- tetragonal Y4Ga2Te in I-42d: r2SCAN electronic density of states N(E_F) with SO coupling 0.17 per eV per atom